DFT results

clean CoSi2(111) surface with Si–Co–Si trilayer termination, surface Co atom (bonded to 7 Si, and to Cl of the adsorbate; 0.5 Å below the adsorbate-free surface's top heavy atom; one of 2 alike) beside reacted SnCl4 (split into Cl2Sn (on Co and Si) and 2 × Cl (on Co and Si)), 0.91 nm⁻² coverage by PBEsol ΔSCF on r²SCAN+rVV10 geometries (remark: its lab check passed, but had no case like this; other products may be lower) → core-level Co 2p3/2 binding-energy shift (relative to the substrate's own line) -0.21 eV
pristine cobalt (0001) substrate, surface Co atom (bonded to 9 Co, and to 2 O of the adsorbate; 0.3 Å above the adsorbate-free surface's top heavy atom) beside the adsorbed product of the step O2 → O* + O* (O2 dissociates at its O-O bond), 1.19 nm⁻² coverage by PBEsol ΔSCF on r²SCAN+rVV10 geometries (remark: the product may have lower forms; about the mean of a spin-split line) → core-level Co 2p3/2 binding-energy shift (relative to the substrate's own line) 0.00 eV
bare Ge(100), with buckled dimers (p(2×2)), Co atom (bonded to 5 C and Co) of intact adsorbed dicobalt hexacarbonyl tert-butylacetylene, coverage 0.78 per nm² by r²SCAN ΔSCF on r²SCAN+rVV10 geometries (remark: not checked against measurements; partly dissociated, with a bond stretched by over 18%; less sure for a transition metal in a compound) → core-level Co 2p3/2 binding-energy shift (relative to Co bonded to 5 C and Co in gaseous CCTBA) -1.37 eV, initial-state part of the Co 2p3/2 shift (relative to Co bonded to 5 C and Co in gaseous CCTBA) 0.23 eV, final-state (screening) part of the Co 2p3/2 shift (relative to Co bonded to 5 C and Co in gaseous CCTBA) -1.60 eV
bare Rh(111), Co atom (bonded to 3 C and Co, and to Rh of the surface) of intact adsorbed dicobalt hexacarbonyl tert-butylacetylene, coverage 1.01 per nm² by RPBE ΔSCF on r²SCAN+rVV10 geometries (remark: not checked against measurements; partly dissociated, with a bond stretched by over 18%; at best metastable, as a reacted form is lower; less sure for a transition metal in a compound) → core-level Co 2p3/2 binding-energy shift (relative to Co bonded to 5 C and Co in gaseous CCTBA, after adding the adsorbate-free surface's work function) -3.01 eV
pristine RuAl(110), Co atom (bonded to 4 C and Co, and to Ru and Al of the surface) of intact adsorbed dicobalt hexacarbonyl tert-butylacetylene, 1.00 nm⁻² coverage by r²SCAN ΔSCF on r²SCAN+rVV10 geometries (remark: not checked against measurements; partly dissociated, with a bond stretched by over 18%; at best metastable, as a reacted form is lower; less sure for a transition metal in a compound) → core-level Co 2p3/2 binding-energy shift (relative to Co bonded to 5 C and Co in gaseous CCTBA, after adding the adsorbate-free surface's work function) -3.49 eV, initial-state part of the Co 2p3/2 shift (relative to Co bonded to 5 C and Co in gaseous CCTBA, after adding the adsorbate-free surface's work function) -1.17 eV, final-state (screening) part of the Co 2p3/2 shift (relative to Co bonded to 5 C and Co in gaseous CCTBA, after adding the adsorbate-free surface's work function) -2.32 eV